Simulation summary

Pd2Si (P-62m) was studied in hybrid DFT (HSE06), where its calculated bandgap equals 0.00 eV. Experimentally, it has a band gap of 0 eV (a metal, no gap).
Sr4GeSeBr2 (P2/m) was studied in r2SCAN+D3(BJ), where its enthalpy of formation equals -1.83 eV per atom.
Sr2UNiO6 (Fm-3m) was studied in hybrid DFT (HSE06), where its enthalpy of formation equals -2.86 eV per atom.
AlGaP2Te4Se4 (P1) (uniaxial [100] strain of +0.5%) was studied in hybrid DFT (HSE06) (remark: doubtful), where its direction-averaged hole mass mh (harmonic mean) equals 0.526 m_0.
Within optPBE-vdW, RuFe2AlC (P4/mmm) is found to have a total magnetic moment per atom of 0.59 μ_B/atom.
Mg2Sn2PAs3 (Pm) was studied in MACE-MPA-0 (machine-learned potential), where its modulus of rigidity (Hill average) equals 14.32 GPa, its E_Hill equals 39.23 GPa, its maximum phonon frequency at Γ (simulation cell) equals 400.6 1/cm, its total energy with respect to the C2-ordered phase equals 22.87 meV/atom, its ν_VRH equals 0.369 and its speed of sound (longitudinal, polycrystalline) equals 4.125 km s⁻¹.
Within rev-vdW-DF2, α-nitrogen (N) (remark: doubtful) is found to have a direction-averaged hole mass mh (harmonic mean) of 7.371 m_0.
Within MS1, CrTi2HfC2N2 (Cm) (ordered, space group Cm, 29% unlike pairs) is found to have a mean density of states in a window of roughly ±0.4 eV centred on EF of 0.192 states/eV per atom, a spin polarisation near the Fermi level of -28.53 % and a maximum site-projected spin moment of 2.491 Bohr magnetons.
Within DFT (PBEsol), Y4Ir7Si6 (Im-3m) is found to have a mean density of states in a window of roughly ±0.4 eV centred on EF of 0.411 states/eV per atom, a modulus of rigidity (Hill average) of 110.3 GPa, an E_Hill of 274.9 GPa, a c11 of 303.2 GPa, a c12 of 119.7 GPa and a c44 of 124.7 GPa.
Within DFT (r2SCAN), Hg2MgZn3S6 (Pm) is found to have an enthalpy of formation of -0.80 eV per atom.
H3PO4 (Cm) (at 4 GPa) was studied in r2SCAN+D3(BJ), where its calculated Eg^dir equals 7.397 eV.
NiBiF5 (C2/c) (parallel spin alignment) was studied in LDA+U, where its maximum site-projected spin moment equals 1.711 Bohr magnetons.
Within OFR2, Sr3Zn2Sn2 (Immm) (remark: doubtful: it includes the strain energy of another functional's geometry) is found to have an enthalpy of formation of -0.57 eV per atom.
Within vdW-DF3-opt2, AuIF6 (Immm) is found to have an enthalpy of formation of -1.24 eV per atom.
TaNi7 (Fm-3m) was studied in DFT (PBEsol), where its enthalpy of formation equals -0.13 eV per atom.
Ba3SrMg2Si4O14 (Cm) (uniaxial [010] strain of +3%) was studied in rigid-ion Morse (force field), where its energy relative to the unstrained structure equals 4.261 meV/atom and its uniaxial tensile stress (negative in compression) equals 2.982 GPa.
IrPdSi (P4/nmm) was studied in DFT (r2SCAN), where its mass density equals 12.78 g cm⁻³, its average distance from each atom to its closest neighbor equals 2.348 Å, its a-axis lattice constant equals 3.691 Å, its c-axis lattice parameter equals 6.235 Å and its average distance from the Pd site to its 12 nearest neighbors equals 2.679 Å.
MgIn2O4 (magnesium indium oxide) (Cmce) was studied in hybrid DFT (HSE06), where its calculated Eg^dir equals 2.264 eV.
Within DFT (r2SCAN), Sr2CdPBi (P21/m) (in the Sr2ZnPBi lattice) is found to have a calculated Eg^dir of 0.565 eV.
Within HSEsol, RbLiH2Br2Cl2 (C2) (uniaxial [010] strain of +2.4%) is found to have a calculated Eg^dir of 5.574 eV.
Within DFT (r2SCAN), Ga5In2P4Sb3 (R3m) is found to have a volume of 25.4 Å³ per atom.
Within hybrid DFT (HSE06), ScInGa2N4 (P4/mmm) is found to have a mean density of states in a window of roughly ±0.2 eV centred on EF of 0.015 states/eV per atom.
Within DFT (LDA), Cs2AgLaCl6 (Fm-3m) is found to have a volume of 30.4 Å³ per atom.
Y3GaO (Pm-3m) was studied in DFT (r2SCAN), where its incompressibility equals 91 GPa.